Y2ZnInAl (No. 11); DFT (r2SCAN); electrons per atom (filled shells, Y 4d): 2.2; band centre from the Fermi level (filled shells, Y 4d): -1.73 eV; electrons per atom (filled shells, Zn 3d): 9.9; band centre from the Fermi level (filled shells, Zn 3d): -7.46 eV; electrons per atom (filled shells, In 5s): 1.1; band centre from the Fermi level (filled shells, In 5s): -5.95 eV
C3H7NO4 (No. 33); r2SCAN+rVV10; electrons per atom (filled shells, N 2p): 2.1; band centre from the valence band top (filled shells, N 2p): -7.29 eV
ReSbOF9 (No. 14); r2SCAN+rVV10; electrons per atom (filled shells, O 2p): 4.3; band centre from the valence band top (filled shells, O 2p): -5.03 eV; electrons per atom (filled shells, F 2p): 5.5; band centre from the valence band top (filled shells, F 2p): -4.82 eV
HgSnCl2 (R-3m); r2SCAN+rVV10; electrons per atom (filled shells, Hg 5d): 10; band centre from the valence band top (filled shells, Hg 5d): -4.28 eV; electrons per atom (filled shells, Sn 5s): 2.0; band centre from the valence band top (filled shells, Sn 5s): -5.33 eV; electrons per atom (filled shells, Sn 5p): 1.3; electrons per atom (filled shells, Cl 3p): 5.4
Ba3In6Sn5 (Pmmn); DFT (r2SCAN); electrons per atom (filled shells, Ba 5p): 6.0; band centre from the Fermi level (filled shells, Ba 5p): -14.47 eV; electrons per atom (filled shells, In 5s): 1.3; band centre from the Fermi level (filled shells, In 5s): -5.48 eV; electrons per atom (filled shells, In 5p): 2.1; band centre from the Fermi level (filled shells, In 5p): -3.42 eV
C7H4Cl5FOTi (P21/c); r2SCAN+rVV10; electrons per atom (filled shells, O 2p): 4.6; band centre from the valence band top (filled shells, O 2p): -4.65 eV; electrons per atom (filled shells, Cl 3p): 5.3; band centre from the valence band top (filled shells, Cl 3p): -2.04 eV; electrons per atom (filled shells, F 2p): 5.3; band centre from the valence band top (filled shells, F 2p): -5.34 eV
Y2ScAuN (No. 123); DFT (r2SCAN); electrons per atom (filled shells, Y 4d): 2.0; band centre from the Fermi level (filled shells, Y 4d): -2.35 eV; electrons per atom (filled shells, Sc 3d): 1.6; band centre from the Fermi level (filled shells, Sc 3d): -2.32 eV; electrons per atom (filled shells, Au 5d): 9.5; band centre from the Fermi level (filled shells, Au 5d): -4.63 eV
ScMg3Pd2 (No. 227); DFT (r2SCAN); electrons per atom (filled shells, Sc 3d): 1.9; band centre from the Fermi level (filled shells, Sc 3d): -2.29 eV; electrons per atom (filled shells, Pd 4d): 9.5; band centre from the Fermi level (filled shells, Pd 4d): -3.45 eV